Calculated properties

amorphous In-Ga-Zn oxide (In:Ga:Zn = 1:2:1), In atom (bonded to 6 O at 2.10 to 2.41 Å), defect-free, quenched sample 5 by LAK on r2SCAN geometries (remark: such values missed their lab check, which had only other elements; a learned potential made the glass) -> ¹¹⁵In NMR quadrupolar coupling parameter C_Q -233 MHz
amorphous Ga-Zn mixed oxide with a molar Ga-to-Zn ratio of 1:5, Zn atom (with a share of the trapped electrons; neighbours O at 1.99, 2.00 and 2.12 Å; nearest metal Ga at 2.43 Å; 2.71 Å from the defect) at interstitial H (charge -1; as a hydroxyl; nearest metals Zn at 2.4 Å, Zn at 2.6 Å, Zn at 2.7 Å, Zn at 2.7 Å and Zn at 2.7 Å) by r²SCAN (remark: such values missed their lab check; a learned potential made the glass; metals trap two of the electrons, and in HSE06 such forms are almost never as stable as charge +1; includes a lasting rearrangement of the glass) -> C_Q(⁶⁷Zn) -21.2 MHz, ηQ 0.83
amorphous InGaZnO4 (cooled at 3 K/ps), O atom (bonded to 2 In, 1 Ga and 1 Zn; to 2 In and 1 Ga without the defect; 2.47 Å from the defect) at interstitial H (charge -1; as a hydroxyl; nearest metals Ga at 2.4 Å, Zn at 2.4 Å, In at 2.5 Å, In at 2.8 Å and Ga at 3.3 Å) by LAK on r2SCAN geometries (remark: such values missed their lab check; a learned potential made the glass; it may ionize in a larger cell; metals trap two of the electrons, and in HSE06 such forms are almost never as stable as charge +1; includes a lasting rearrangement of the glass) -> ¹⁷O quadrupole coupling constant (C_Q) 1.56 MHz
clean (001) face of HfO2 in the monoclinic phase, surface Hf atom (bonded to 6 O, and to F of the adsorbate; 1.0 Å below the adsorbate-free surface's top heavy atom; one of 2 alike) beside intact adsorbed MoF6, adsorption density 0.95 nm⁻² by PBEsol ΔSCF on r2SCAN+rVV10 geometries (remark: its lab check passed, but had no case like this; the surface is metastable, as it has a lower form; partly dissociated, with a bond stretched by over 18%; at best metastable, as a reacted form is lower; a bond of the surface opens; less sure for a transition metal in a compound) -> hafnium 4f7/2 core-electron binding energy shift (ΔCEBE) from the same level in the substrate 0.01 eV
diamond-cubic Ge in Fd-3m, Co on Ge's site, at the measured lattice, charge 0, spin 1/2, about C3v symmetry, nucleus: Ge with 1 Co at 2.35 Å and 3 Ge at 2.45 Å, 2.35 Å from the atom with the most spin by r2SCAN on HSE06 geometries (remark: may be spin-contaminated; the isotropic part lacks core polarization) -> isotropic ⁷³Ge hyperfine constant -42.7 MHz, b(⁷³Ge) (hyperfine tensor with A∥ = a + 2b) -0.73 MHz
SiH2Cl2* dissociation to SiH2Cl* and Cl* on the Ni/Si-terminated NiSi(111) surface at a preadsorbed CH2CHCH2 coverage of 1.7 nm⁻², 1.16 nm² surface supercell by rev-vdW-DF2 (remark: this method missed its lab check on clean surfaces' barriers; the saddle is mainly another motion than the bond's breaking) -> activation energy (Ea) relative to the adsorbed reactant state 0.06 eV, reverse barrier referenced to the products adsorbed separately 1.47 eV
amorphous In-Ga-Zn oxide (In:Ga:Zn = 3:1:1), O atom (bonded to 3 In and 1 Zn; 3.80 Å from the defect) at an O vacancy (charge 0; the missing O was bonded to 2 In and 2 Zn; nearest metals Zn at 1.6 Å, Zn at 1.8 Å, In at 1.8 Å, In at 2.5 Å and Zn at 3.7 Å) by r²SCAN (remark: not checked against measurements; a learned potential made the glass; with the core hole its sign may differ) -> O 1s binding energy shift in the initial-state approximation, relative to the O mean in the pristine film 0.36 eV, initial-state O 1s core-level binding energy shift relative to the same atom in the defect-free structure -0.03 eV
otherwise hydrogen-covered silicon (001)-(2×1) surface with SB steps in the rebonded configuration, reaction Si2Cl6(g) → SiCl3* + SiCl3* (dissociative adsorption) at two neighbouring rebonded atoms at a step's foot (bare Si and bare Si), surface cell area 4.73 nm² by r2SCAN+rVV10 (remark: not checked against measurements) -> binding energy before reaction (negative if bound) -1.29 eV, reaction energy from separated reactants to product -3.12 eV
ethanethiol/Nb(110) adsorption system with a bare substrate surface, molecularly adsorbed at 0.81 per nm² by r2SCAN+rVV10 (remark: at best metastable, as a reacted form is lower in r2SCAN+rVV10) -> surface deformation energy 0.10 eV, adsorbate deformation energy 0.03 eV, interaction energy of the strained adsorbate and surface in the distortion/interaction analysis -1.94 eV, E_ads,nl (nonlocal dispersion part of the adsorption energy) -0.34 eV
hydroxylated (0001) slab of hexagonal La2O3 bearing 10.0 OH per square nanometer of surface, reaction O-H* + O-Ta(NMe2)4* → (O)2Ta(NMe2)3* + HNMe2 (later ligand exchange; following O-H* + Ta(NMe2)5 → O-Ta(NMe2)4* + HNMe2; the grafted Ta is bonded to one O of the surface), surface cell area 1.20 nm² by r2SCAN+rVV10 -> change in activation barrier due to zero-point energy 0.00 eV, ZPE correction to the reaction energy, with separated products as the final state 0.08 eV
reaction ZrHCpCl2* → ZrCpCl2* + H* on Al-terminated D023-ZrAl3(110) by r2SCAN+rVV10//rev-vdW-DF2 (remark: the same calculation in rev-vdW-DF2 missed its lab check) -> activation energy (Ea) relative to the adsorbed reactant state 0.48 eV
amorphous In-Zn mixed oxide with a molar In-to-Zn ratio of 1:2, In atom (with a share of the trapped electrons; neighbours O at 2.11, 2.21, 2.29 and 2.35 Å; nearest metal Zn at 2.64 Å; 1.54 Å from the defect) at an O vacancy (charge 0; the missing O was bonded to 2 In and 2 Zn; nearest metals In at 1.5 Å, Zn at 1.9 Å, Zn at 2.4 Å, In at 2.5 Å and Zn at 2.9 Å) by LAK on r2SCAN geometries (remark: such values missed their lab check, which had only other elements; a learned potential made the glass; includes a lasting rearrangement of the glass) -> ¹¹⁵In NMR quadrupolar coupling parameter C_Q -270 MHz, ηQ 0.32